DFT results

Task: estimate the r2SCAN result for rhombohedral Cs₂LiGaF₆ (space group #160).
Answer: static dielectric constant 7.9

Q: What does HSE06+D3 give for monoclinic dialuminum trisulfide (Al₂S₃) (space group #9)?
A: The volume is 20.6 Å³ per atom.

Q: What does r2SCAN give for monoclinic aluminium tribromide (AlBr₃) (space group #12)?
A: The magnetic moment is 0.00 μB per atom.

Q: What does r2SCAN give for tetragonal zinc gallium telluride (ZnGa₂Te₄) (space group #121)?
A: The formation energy is -0.46 eV per atom.

Task: estimate the r2SCAN result for rhombohedral Y₆MoO₁₂ (space group #148).
Answer: volume 13.5 Å³ per atom

Task: estimate the r²SCAN+rVV10 result for KNa3Cl4 (space group Pm-3m).
Answer: lowest optical vibration 64 cm⁻¹, highest vibration at Γ, with the longitudinal shift 279 cm⁻¹ and frequency of Na in step with its own copies 129 cm⁻¹

Task: estimate the r²SCAN+rVV10 result for Sc2HfSe3S (space group Amm2).
Answer: formation energy -1.85 eV per atom

Task: estimate the HSE06+D3 result for hexagonal SnSi (space group #186).
Answer: volume 26.1 Å³ per atom